Ag8In (I4/mmm, No. 139), (001) surface plane, slab thickness = 6.2 Å by r²SCAN+SOC (remark: doubtful: it includes the strain energy of another functional's geometry) → surface energy 1.0 J/m²
Pd3In2Sb (Cmcm, No. 63), (100) surface plane, slab thickness = 12.2 Å by DFT (LDA) (remark: doubtful: it includes the strain energy of another functional's geometry) → surface energy 1.2 J/m²
TiPdNiSn (F-43m, No. 216), (110) surface plane, slab thickness = 11.0 Å by DFT (LDA) (remark: doubtful: it includes the strain energy of another functional's geometry) → surface energy 1.6 J/m²
CsCl-type LuCd (Pm-3m), (110) surface, 15.3 Å film by PET-MAD-S 1.6 (machine-learned potential) → surface energy 1.2 J/m²
NaCuC2 (P4/mmm), (110) surface, 10.5 Å film by HISS (remark: doubtful: it includes the strain energy of another functional's geometry) → surface energy 0.2 J/m²
V3Cr2 (I4/mmm, No. 139), (001) surface plane, slab thickness = 14.5 Å by DFT-PBEsol → surface energy 2.9 J/m²
LaY3S6 (P21/m, No. 11), (010) surface plane, slab thickness = 4.0 Å by DFT-PBEsol → surface energy 0.6 J/m²
Ba2Sr6Ca (C2/m, No. 12), (110) surface plane, slab thickness = 10.8 Å by WC (remark: doubtful: it includes the strain energy of another functional's geometry) → surface energy 0.4 J/m²
HfAgCuIn (F-43m), (110) surface, 9.2 Å film by PET-OMAD-S (machine-learned potential) → surface energy 1.3 J/m²
Ba2LaRh (P4/nmm), (100) surface, 10.2 Å film by PET-OMat-S (machine-learned potential) → surface energy 0.4 J/m²
FrLiZnPo2 (I-4m2, No. 119), (100) surface plane, slab thickness = 6.8 Å by r²SCAN+D3(BJ)-ATM (remark: doubtful: it includes the strain energy of another functional's geometry) → surface energy 0.4 J/m²
Zr2NiCu (P21/m, No. 11), (010) surface plane, slab thickness = 8.3 Å by BLYP (remark: doubtful: it includes the strain energy of another functional's geometry) → surface energy 1.6 J/m²
AgGaTe2 (P21/c, No. 14), (010) surface plane, slab thickness = 8.2 Å by DFT-HSE06 → surface energy 0.2 J/m²
VPd (P4/nmm, No. 129), (100) surface plane, slab thickness = 4.6 Å by DFT-r2SCAN → surface energy 2.0 J/m²
Ga5NPAs3 (Cm, No. 8), (010) surface plane, slab thickness = 7.6 Å by DFT-HSE06 → surface energy 0.6 J/m²
MgPdF4 (Cmmm, No. 65), (010) surface plane, slab thickness = 13.3 Å by DFT-HSE06 (remark: doubtful: it includes the strain energy of another functional's geometry) → surface energy 0.1 J/m²
BeHfSi (P63/mmc, No. 194), (11-20) surface plane, slab thickness = 7.4 Å by DFT-PBEsol → surface energy 2.5 J/m²
RuCo6 (R-3, No. 148), (10-11) surface plane, slab thickness = 8.3 Å by DFT-PBEsol → surface energy 3.0 J/m²
NiAgCu5 (R3m, No. 160), (11-20) surface plane, slab thickness = 3.9 Å by EAM (force field) → surface energy 1.6 J/m²
La2PdAs (Cmcm, No. 63), (001) surface plane, slab thickness = 8.7 Å by DFT-HSE06 (remark: doubtful: it includes the strain energy of another functional's geometry) → surface energy 1.1 J/m²
MgSnCoF6 (P312), (11-20) surface, 10.6 Å film by CHGNet 0.3.0 (machine-learned potential) → surface energy 0.2 J/m²
V2CrMn (Fm-3m, No. 225), (110) surface plane, slab thickness = 8.1 Å by DFT (LDA) (remark: doubtful: it includes the strain energy of another functional's geometry) → surface energy 3.5 J/m²
HfZr3Nb (P-1, No. 2), (010) surface plane, slab thickness = 21.0 Å by DFT-HSE06 (remark: doubtful: it includes the strain energy of another functional's geometry) → surface energy 1.8 J/m²
MgSc5Ni4 (P4/mmm, No. 123), (110) surface plane, slab thickness = 8.9 Å by HISS (remark: doubtful: it includes the strain energy of another functional's geometry) → surface energy 1.3 J/m²
IrF4 (Fdd2, No. 43), (100) surface plane, slab thickness = 9.4 Å by DFT-HSE06 (remark: doubtful: it includes the strain energy of another functional's geometry) → surface energy 0.7 J/m²
La3PAs2 (Immm, No. 71), (001) surface plane, slab thickness = 19.3 Å by SevenNet-l3i5 (machine-learned potential) → surface energy 1.0 J/m²
Ca2CdO3 (Immm, No. 71), (001) surface plane, slab thickness = 5.0 Å by r²SCAN+D3(BJ) → surface energy 2.0 J/m²
Cu5Zn6 (Immm, No. 71), (010) surface plane, slab thickness = 9.4 Å by SG4 (remark: doubtful: it includes the strain energy of another functional's geometry) → surface energy 1.6 J/m²
Ta11W (Cmmm), (010) surface, 13.9 Å film by EAM (force field) → surface energy 2.0 J/m²
La5P4Sb (C2/m, No. 12), (100) surface plane, slab thickness = 12.4 Å by r²SCAN+SOC (remark: doubtful: it includes the strain energy of another functional's geometry) → surface energy 1.4 J/m²
CaMgPt2Al (I-4m2, No. 119), (100) surface plane, slab thickness = 12.3 Å by PET-OMat-S (machine-learned potential) → surface energy 1.0 J/m²
La2GaAl5 (Amm2, No. 38), (010) surface plane, slab thickness = 9.9 Å by N12 (remark: doubtful: it includes the strain energy of another functional's geometry) → surface energy 1.3 J/m²